First-principles data

According to r2SCAN+rVV10, monoclinic bismuth palladium oxide (Bi$_{2}$PdO$_{4}$) (#14) has a theoretical band gap of 1.28 eV.
At the HSE06 level, monoclinic F$_{7}$N$_{3}$Ni$_{2}$O$_{3}$ (#8) shows a theoretical band gap of 2.56 eV.
According to HSE06, orthorhombic magnesium cyanamide (MgCN$_{2}$) (#62) has a theoretical band gap of 5.73 eV.
At the r2SCAN+rVV10 level, triclinic tin niobium oxide (SnNb$_{2}$O$_{5}$) (#2) shows a theoretical band gap of 0.00 eV.
At the an optimally tuned hybrid with spin-orbit coupling level, orthorhombic rubidium metaphosphate (RbPO$_{3}$) (#63) shows a theoretical band gap of 8.82 eV.
According to HSE06, orthorhombic Cd$_{3}$S$_{2}$Se (#43) has a theoretical band gap of 1.89 eV.
According to DD-r2SCANH, cubic aluminum nitride (AlN) (#223) has a theoretical band gap of 5.04 eV. In experiments on AlN (P63mc), the band gap is 6.02 eV.
At the HSE06 level, orthorhombic cadmium cobalt oxide (Cd$_{2}$CoO$_{4}$) (#70) shows a theoretical band gap of 2.47 eV.
At the r2SCAN+U level, orthorhombic AuCaCu$_{2}$O$_{12}$Tc$_{4}$ (#71) shows a theoretical band gap of 0.14 eV.
According to HSE06, Cs3BI6 (P3) has a theoretical band gap of 3.84 eV.
According to HSE06, Y2NF3 (P42/mcm) has a theoretical band gap of 3.90 eV.
According to HSE06, monoclinic bismuth scandium sulfide (BiScS$_{2}$) (#15) has a theoretical band gap of 0.00 eV.
According to HSE06, rhombohedral CMgNTc (#160) has a theoretical band gap of 0.85 eV.
According to HSE06, CaSn2 (P63/mmc) has a theoretical band gap of 0.00 eV.
According to r2SCAN+rVV10, monoclinic lanthanum tin oxide (La$_{2}$SnO$_{4}$) (#14) has a theoretical band gap of 1.76 eV.
At the HSE06 level, Cu7Ge8Sb5S24 (P1) shows a theoretical band gap of 1.74 eV.
At the HSE06 level, monoclinic titanium borate (TiBO$_{3}$) (#15) shows a theoretical band gap of 2.54 eV.
At the r2SCAN level, tetragonal zinc titanium nitride (ZnTiN$_{2}$) (#115) shows a theoretical band gap of 1.86 eV.
According to HSE06, tetragonal lead titanium oxide (Pb$_{9}$TiO$_{11}$) (#75) has a theoretical band gap of 2.41 eV.
According to r2SCAN+U, triclinic Cu$_{2}$GeO$_{5}$Pd (#2) has a theoretical band gap of 1.29 eV.
At the r2SCAN+U level, tetragonal tin dioxide (SnO$_{2}$) (#122) shows a theoretical band gap of 2.96 eV. When SnO2 (P42/mnm) is measured, the band gap is 3.5 eV (n-type electrode).
According to r2SCAN+rVV10, monoclinic CoHMnO$_{4}$ (#7) has a theoretical band gap of 1.04 eV.
At the r2SCAN level, monoclinic zinc tungsten oxide (Zn$_{2}$WO$_{5}$) (#15) shows a theoretical band gap of 2.33 eV.
At the r2SCAN+rVV10 level, hexagonal scandium aluminum carbide (ScAl$_{3}$C$_{3}$) (#194) shows a theoretical band gap of 0.26 eV.
According to r2SCAN, orthorhombic BiIrO$_{6}$PtRh (#66) has a theoretical band gap of 0.00 eV.
At the HSE06 level, tetragonal magnesium aluminum selenide (MgAl$_{2}$Se$_{4}$) (#82) shows a theoretical band gap of 3.78 eV.
According to r2SCAN+rVV10, tetragonal Ge$_{4}$Ni$_{17}$Se$_{4}$ (#99) has a theoretical band gap of 0.00 eV.
According to r2SCAN+rVV10, triclinic CuO$_{5}$TeTi (#2) has a theoretical band gap of 0.22 eV.
According to HSE06, orthorhombic F$_{4}$Ga$_{4}$H$_{4}$K$_{9}$MnO$_{14}$ (#21) has a theoretical band gap of 1.17 eV.
At the DD-RSH-CAM level, orthorhombic calcium nitride (Ca$_{3}$N$_{2}$) (#62) shows a theoretical band gap of 2.42 eV. When Ca3N2 (α, anti-bixbyite, Ia-3) is measured, the band gap is 1.55 eV.
At the r2SCAN+rVV10 level, Na2Mg(SO3)2·2H2O (P-1) shows a theoretical band gap of 5.54 eV.
At the r2SCAN+U level, triclinic Fe$_{2}$NiO$_{6}$Si (#2) shows a theoretical band gap of 2.71 eV.